crystal & symmetry & system & theory & remark & result \\
\hline
Li4Ti5Fe3O16 & Cm & - & PBE+U & - & magnetization M 0.14 μB per atom \\
monoclinic Zr4S5Se3 & Cm, no. 8 & - & SevenNet-0 (machine-learned potential) & - & G_Hill 16.70 GPa; aggregate Young's modulus Y (VRH) 42.22 GPa; VRH Poisson's ratio 0.264; isotropic aggregate VP 3.511 km/s; polycrystalline shear wave velocity 1.988 km/s; θD from elastic constants 225.2 K \\
orthorhombic IrPtGe2 & Pmc2_1, no. 26 & (010) in-plane biaxial strain of -3.6% & PBE & - & maximum first-shell bond length around germanium 2.922 Å; strain perpendicular to the (010) plane 4.163 % \\
trigonal B2NP & P3m1, no. 156 & - & LDA & without LO-TO splitting & highest optical phonon frequency at Γ 1000 1/cm \\